First-principles data

HSE06 predicts that a vanadium-for-B substitution in BN (space group F$\bar{4}$3m) (charge +1, spin 1/2, about D2d symmetry) has a total spin-up minus spin-down population of the B atoms of 0.07 electrons, a total spin-up minus spin-down population of the N atoms of -0.01 electrons and a total spin-up minus spin-down population of the V atoms of 0.94 electrons.